Simulation summary

intermetallic HfRh6Zn5 (Cmmm)
functional: r²SCAN
bulk modulus: 196 GPa

chalcopyrite Ga0.5Al0.5N
functional: r²SCAN
bulk modulus: 203 GPa

SrHf4As6O24 (R-3)
functional: r²SCAN
bulk modulus: 51 GPa

intermetallic ZrRhIrSn (I-4m2)
functional: r²SCAN
bulk modulus: 203 GPa

Ca2TiNbO6 (calcium titanium niobium oxide) (P2_1/m)
functional: r2SCAN+U
bulk modulus: 167 GPa

intermetallic CrZn5 (Cmmm)
functional: r²SCAN
bulk modulus: 93 GPa

ScMgAuIn (F-43m)
functional: r²SCAN
bulk modulus: 83 GPa

V3WSe8 (vanadium tungsten selenide) (Cm)
functional: r2SCAN+rVV10
bulk modulus: 45 GPa

Ba11Os4O24 (barium osmium oxide) (I4_1/a)
functional: r²SCAN
bulk modulus: 92 GPa

intermetallic Ag2Zn3Al2 (C2/m)
functional: r²SCAN
bulk modulus: 92 GPa

intermetallic Hf3Rh5 (Pbam)
functional: r²SCAN
bulk modulus: 209 GPa

Ca2ZnGe2 (calcium zinc germanide) (C2/m)
functional: r²SCAN
bulk modulus: 56 GPa

intermetallic ScZr2Zn (I4/mmm)
functional: r²SCAN
bulk modulus: 87 GPa

ordered LaIn0.5Ga1.5 (Fmmm)
functional: r²SCAN
bulk modulus: 68 GPa

Ho2O2(CN2) (P-3m1)
functional: r²SCAN
bulk modulus: 137 GPa

TiV2Te6 (titanium vanadium telluride) (P-1)
functional: r2SCAN+rVV10
bulk modulus: 30 GPa

Ag6Au3In2 (C2/m)
functional: r²SCAN
bulk modulus: 108 GPa

Ba2MnIr3O12 (R-3m)
functional: r²SCAN
bulk modulus: 119 GPa

BaMnCuAs2 (barium manganese copper arsenide) (I-4m2)
functional: r²SCAN
bulk modulus: 58 GPa

intermetallic Sc2NiIn2Sn4 (Cmmm)
functional: r²SCAN
bulk modulus: 73 GPa

intermetallic Ta2AuAl3 (P6_3/mmc)
functional: r²SCAN
bulk modulus: 179 GPa

Ba8Sb5Te (I-4)
functional: r2SCAN+rVV10
bulk modulus: 31 GPa

NdRhSi2 (neodymium rhodium silicide) (Cmcm)
functional: r²SCAN
bulk modulus: 127 GPa

UCsO3Cl (P2_1/m)
functional: r²SCAN
bulk modulus: 25 GPa